Simulation summary

Within r2SCAN meta-GGA, Ir_Ge in rutile GeO2 (space group P4_2/mnm) (1 in 8) is found to have a net spin moment of the cell of 1 μB and a largest spin moment on one atom of 0.534 μB.

Si_N in NbSrNO2 (space group P4mm) (1 in 8) was studied in MACE-MPA-0 (machine-learned potential), where its substitution energy equals 4.5 eV.

Within MS-B86bl, the (11-20) InMg2N surface (space group P6_3/mmc) (8.0 Å film) (remark: doubtful) is found to have a density of states within about 0.2 eV of the Fermi level of 0.269 states/eV per atom.

The (100) surface of LaAgOSe (space group P4/nmm) (4.1 Å film) was studied in r²SCAN+D4, where its electron affinity equals 3.2 eV.

Within GGA-PBEsol, Mo_V in rutile VO2 (space group P4_2/mnm) (1 in 8) is found to have a density of states within about 0.4 eV of the Fermi level of 0.550 states/eV per atom, a spin polarisation near the Fermi level of 51.78 %, a net spin moment of the cell of 8.256 μB and a largest spin moment on one atom of 0.958 μB.

Within SCAN+rVV10, NiNb4P (space group P4/mcc) is found to have a calculated band gap of 0.0 eV.

Within PET-OMat-S (machine-learned potential), Al4TeS3 (space group Pm-3m) is found to have an elastic Debye temperature of 347.3 K.

Within AM05, Cr_Mg in periclase (MgO) (1 in 27) (remark: doubtful: it includes the strain energy of another functional's geometry) is found to have a substitution energy of 3.7 eV.